Calculated properties

free-standing ZrO2 slab (parent phase: antipolar orthorhombic Pbca, orientation: (100), cation layers: 6), indexed on a 10.1 × 5.3 × 5.1 Å cell, with 1 HCl taken up on each face per 27 Å² cell by HSE06 on r2SCAN+rVV10 geometries (remark: not checked against measurements; the bare film is only metastable) => ΔE per adsorbed HCl with respect to the clean film (negative when adsorption is favored) -1.846 eV
unsupported 6-cation-layer Hf0.5Zr0.5O2 (001) slab cleaved from the tetragonal P42/nmc phase, indexed on a 3.6 × 3.6 × 5.2 Å cell, Hf and Zr in alternate planes, with 2 × (O added as a peroxide) on each face per 26 Å² cell by r2SCAN on r2SCAN+rVV10 geometries (remark: not checked against measurements; the bare film is only metastable; it may have no barrier to the lower form; only metastable) => energy to add oxygen from O2 to the adsorbate-free film as peroxide, per added atom (negative if downhill) 0.405 eV
unsupported 8-cation-layer (011) slab cleaved from ferroelectric o-HfO2 (Pca21), polar axis c, with 2 × (F⁻ added on the positive face and O replaced by F on the negative face) per 37 Å² cell by r2SCAN on r2SCAN+rVV10 geometries (remark: not checked against measurements; includes the effect of the field from its faces' net charge; the bare film is only metastable; it may have no barrier to the lower form; only metastable) => energy change relative to the clean slab per surface charge pair added, with HF uptake and H2O release (negative if favourable) -2.585 eV